Q: What does PBEsol on HSE06 geometries give for the complex formed by a substitutional gallium impurity at the aluminum site and a missing aluminum atom in α-Al2O3 (charge -1, spin 1, about C1 symmetry, nucleus: Al with 6 O at 1.83 to 1.96 Å, 1.87 Å from the atom with the most spin) (remark: the isotropic part lacks core polarization)?
A: The ²⁷Al isotropic hyperfine coupling constant is -9.36 MHz and the ²⁷Al dipolar hyperfine coupling b (A∥ = a_iso + 2b) is 0.44 MHz.

Q: What does DD-PBE0 on HSE06 geometries give for the complex formed by a substitutional oxygen impurity at the nitrogen site and a substitutional titanium impurity at the aluminum site in 2H-AlN (charge 0, spin 1, about Cs symmetry, nucleus: Al with 3 N at 1.85 to 1.88 Å and 1 O at 1.86 Å, 3.18 Å from the atom with the most spin, mean of 2 alike) (remark: the isotropic part lacks core polarization)?
A: The ²⁷Al isotropic hyperfine coupling constant is 2.91 MHz and the ²⁷Al dipolar hyperfine coupling b (A∥ = a_iso + 2b) is 0.46 MHz.